At the r2SCAN+D3(BJ) level, the (010) surface of Cu₂CdGeSSe₃ in Cm (slab thickness = 12.0 Å) shows a surface energy per unit area of 0.73 J/m^2.
At the r2SCAN+SOC level, a V_Cd⁰ center in MgCdZn₂O₄ (magnesium cadmium zinc oxide) in I4̄2m (supercell of 32 atoms) (remark: doubtful: the cell, or its vacuum, may be too small for this result) shows a calculated widest band gap in the vicinity of the Fermi level of 0.663 eV and a calculated gap between the highest occupied and lowest unoccupied levels of 0.663 eV.
At the HSE06 hybrid DFT level, Zr₂CoNiPd₂Ge₃ in Amm2 shows a calculated energy gap of 0.00 eV.
According to r2SCAN+rVV10, La₁₄YAl intermetallic in P4/mmm has a density of electronic states g(E) within roughly 0.4 eV on either side of the Fermi level of 1.430 states/eV per atom.
According to LDA+U, the (110) surface of Rb₂VF₂Cl₄ in C2/m (slab thickness = 22.4 Å) (remark: doubtful: it includes the strain energy of another functional's geometry) has a surface energy per unit area of 0.13 J/m^2.
At the HSE12 level, SrZn₂ intermetallic in P6/mmm shows a density of electronic states g(E) within roughly 0.4 eV on either side of the Fermi level of 0.576 states/eV per atom.
At the PET-OMat-S (machine-learned potential) level, the (110) surface of Cs₂TcBr₆ (cesium technetium bromide) in Fm3̄m (slab thickness = 7.4 Å) shows a surface energy per unit area of 0.05 J/m^2.
According to HISS, Sn₃GeSi₈ in P3m1 has a calculated widest band gap in the vicinity of the Fermi level of 0.680 eV and a calculated gap between the highest occupied and lowest unoccupied levels of 0.680 eV.
At the r2SCAN+SOC level, Y3Bi2S in P-3m1 (remark: doubtful: it includes the strain energy of another functional's geometry) shows an E_f of -1.45 eV per atom.
At the r2SCAN meta-GGA level, a (100)-oriented film of YZnGa₃ intermetallic (roughly 8 Å in thickness, outermost Ga sites occupied by In) shows an E_vac − E_F of 4.04 eV.
At the DFT (PBEsol) level, a Mn_Li center (6-fold site) in Cs₂Li₃At₅ in C2/m (1/9 substitution) (remark: doubtful) shows a ΔE_sub of 3.77 eV.
At the HSE06 hybrid DFT level, a Sb_P center (next to 2 Al and 2 B) in AlB₂P₂As in C2 (1/12 substitution) shows a cell parameter a of 10.82 Å, a b-axis length of 4.959 Å, a unit cell dimension c of 7.084 Å, a mean dopant–neighbour distance over the 4 closest atoms of 2.413 Å and a relative variation of the volume per atom of 2.108 %.
According to DFT (PBEsol), the (0001) surface of Ti₆Bi₂N (titanium bismuth nitride) in P3̄m1 (slab thickness = 4.8 Å) has an E_vac − E_F of 4.05 eV.
At the rev-vdW-DF2 level, the (100) surface of CoPt3Ni2 in C2/m (19.4 Å film) shows a density of electronic states g(E) within roughly 0.2 eV on either side of the Fermi level of 1.405 states/eV per atom, a spin polarisation of the electronic states near the Fermi level of -60.72 % and a highest spin magnetic moment among all atomic sites of 1.935 μ_B.
At the PBEsol0 level, a neutral F vacancy (4-fold site) in Li2BF5 in I41/amd (32-atom cell) shows a calculated widest band gap in the vicinity of the Fermi level of 7.614 eV, a calculated gap between the highest occupied and lowest unoccupied levels of 2.254 eV, a total spin magnetic moment of the cell of 1 μ_B and a highest spin magnetic moment among all atomic sites of 0.020 μ_B.
According to SCAN+rVV10, Au₄In intermetallic in C2/m has a density of electronic states g(E) within roughly 0.4 eV on either side of the Fermi level of 0.284 states/eV per atom.
At the r2SCAN meta-GGA level, WMo₂CrN₄ (tungsten molybdenum chromium nitride) in P6̄m2 shows a density of electronic states g(E) within roughly 0.2 eV on either side of the Fermi level of 0.481 states/eV per atom.
At the r2SCAN meta-GGA level, a Hf_Zr center (next to 10 Ge) in Zr₄GaGe₇ (zirconium gallium germanide) in C2 (1/16 substitution) shows a cell parameter a of 5.367 Å, a b-axis length of 5.365 Å, a unit cell dimension c of 15.33 Å, a mean dopant–neighbour distance over the 10 closest atoms of 2.896 Å and a relative variation of the volume per atom of -0.139 %.
At the HSE12 level, PdPt₃P₂Te₆ in C2/m (remark: doubtful: it includes the strain energy of another functional's geometry) shows a formation energy referenced to the P3̄m1 phases of Pd₂PTe₃ and Pt₂PTe₃ of 3.137 meV atom⁻¹.
At the HSE06 hybrid DFT level, the (100) surface of Ru₄Ir₅ intermetallic in I4/mmm (slab thickness = 8.1 Å) shows a density of electronic states g(E) within roughly 0.2 eV on either side of the Fermi level of 0.805 states/eV per atom.
At the r2SCAN meta-GGA level, La₃Y₂ScO₆ (lanthanum yttrium scandium oxide) in C2/m shows a formation energy referenced to the R3̄m phases of LaYO₂ and LaScO₂ of 4.625 meV atom⁻¹.
According to GLLB-SC, NbSe₂Cl₂ in P1̄ has a CBM effective mass of 1.36 mₑ.
At the r2SCAN meta-GGA level, the (100) surface of Sr₂Ag₂In intermetallic in C2/c (slab thickness = 20.5 Å) shows a surface energy per unit area of 0.60 J/m^2.
At the DFT (PBEsol) level, the (100) surface of Cs₂OsCl₅Br in I4mm (slab thickness = 3.6 Å) shows a calculated energy gap of 0.00 eV.